{"compound": "K2B2S3O13", "space_group": "R32", "method": "DFT-r2SCAN", "E_f [eV/atom]": -1.8}
{"compound": "LiSrF3 (lithium strontium fluoride)", "space_group": "R-3c", "method": "DFT-HSE06", "E_f [eV/atom]": -3.6}